Simulation summary

compound & case & functional & remark & initial-state oxygen 1s core-electron binding energy minus its mean value in the film without defects [eV] & O 1s BE shift (initial state only, same atom, defective minus pristine) [eV] \\
\hline
a-InGaZnO4 (low density, 5.24 g/cc) & O atom (bonded to 1 In and 2 Ga; 3.58 Å from the defect) at an O vacancy (charge 0; the missing O was bonded to 2 In and 1 Zn; nearest metals In at 1.6 Å, In at 1.7 Å, Zn at 2.2 Å, Ga at 3.2 Å and Zn at 3.3 Å) & r2SCAN & not checked against measurements; a learned potential made the glass; with the core hole its sign may differ & 0.07 & 0.00 \\